DFT results

Task: estimate the RPBE ΔSCF on r2SCAN+rVV10 geometries result for a surface Ta atom (bonded to H and 10 Ta; level with the adsorbate-free surface's top heavy atom; one of 2 alike) beside the adsorbed product of the step Et* → CH2=CH2* + H* (earlier: Et is adsorbed alone) on bare Ta(110) slab (at a coverage of 0.81/nm²) (remark: the product may have lower forms).
Answer: Ta 4f7/2 core-level binding energy (CLBE, Fermi-level reference, aligned to one measured peak) 21.87 eV and Ta 4f7/2 core-level shift with respect to the substrate line 0.31 eV

Q: What does r2SCAN ΔSCF on r2SCAN+rVV10 geometries give for a surface Ta atom (bonded to 5 N, and to Cl of the adsorbate; 0.7 Å below the adsorbate-free surface's top heavy atom) beside reacted MoOCl4 (split into Cl4Mo (on N and Ta) and O (on Ta)) on distorted form of the adsorbate-free c-TaN(100) surface (at a coverage of 0.65/nm²) (remark: its lab check passed, but had no case like this; the thin slab distorts; the surface is metastable, as it has a lower form; the slab is probably too thin, so it may be 0.4 eV off; its calibration, in a metal, may not carry over; other products may be lower)?
A: The Ta 4f7/2 core-level binding energy (CLBE, Fermi-level reference, aligned to one measured peak) is 24.02 eV.